Compound	Symmetry	Case	Theory	Remark	Result
VSe	Cmcm	-	DFT (PBEsol)	-	maximum first-shell bond length around vanadium 2.572 angstrom
Hf₂ZrVN₄	#47	at 12 GPa	DFT (r2SCAN)	-	maximum first-shell bond length around vanadium 2.213 angstrom; relative change in volume ΔV/V0 -4.131 %
β-Mg₂V₂O₇	-	-	hybrid DFT (HSE06)	-	maximum first-shell bond length around vanadium 1.803 angstrom
1T''-VTe₂	#12	(010) plane strained biaxially by +1%	r2SCAN+D3(BJ)	-	maximum first-shell bond length around vanadium 2.801 angstrom; (010) out-of-plane strain -0.453 %
VFeIrNi	Pmmm	-0.5% biaxial strain in the (001) plane	DFT (PBEsol)	doubtful	maximum first-shell bond length around vanadium 2.579 angstrom; (001) out-of-plane strain 0.455 %
Sr₃V₂O₈	#5	(001) plane strained biaxially by -1.6%	DFT (PBEsol)	-	maximum first-shell bond length around vanadium 1.711 angstrom; (001) out-of-plane strain 1.080 %
VTe	#63	(001) plane strained biaxially by +1%	DFT (PBEsol)	-	maximum first-shell bond length around vanadium 2.782 angstrom; (001) out-of-plane strain -1.671 %
VPd3	Fmmm	+2% biaxial strain in the (001) plane	DFT (PBEsol)	-	maximum first-shell bond length around vanadium 2.753 angstrom; (001) out-of-plane strain -2.263 %